Calculated properties

crystal, space group, case, method, remark, result, measured
orthorhombic TaNb3N4, Pmm2, +3% [010] uniaxial strain, SCAN, doubtful, hole mass (harmonic mean over directions) 0.203 m_e, -
B4 magnesium selenide, -, +5.4% [0001]/[11-20] shear strain, DFT-PBEsol, -, hole mass (harmonic mean over directions) 0.520 m_e; energy relative to the unstrained cell 3.263 meV/atom; shear stress 0.742 GPa, -
orthorhombic MgGeN2, Pna21, +2% uniaxial strain along [010], DFT-PBE, -, hole mass (harmonic mean over directions) 0.560 m_e, -
rhombohedral Ge3Si3N8, R-3m, +1.5% biaxial (0001) strain at constant perpendicular cell length, DFT-PBE, -, "hole mass (harmonic mean over directions) 0.660 m_e; mean in-plane stress, positive in tension 9.661 GPa", -
Ge3Sn2SiN8, Pm, +1% uniaxial strain along [100], PBEsol+D3(BJ), doubtful, hole mass (harmonic mean over directions) 3.972 m_e, -
α-germanium monotelluride, R3m, (11-20) plane strained biaxially by -0.8%, WC, doubtful: the gap is so narrow that the bands may be inverted, hole mass (harmonic mean over directions) 0.125 m_e, "GeTe (R3m): hole mass = 0.3 m_e (2e+20 carriers per cm³, density-of-states)"
rhombohedral InGaO3, R-3, -, DFT-r2SCAN, -, hole mass (harmonic mean over directions) 1.778 m_e, -
BiSbSeTe2, -, ultrathin sheet, DFT-PBEsol, -, hole mass (harmonic mean over directions) 0.804 m_e, -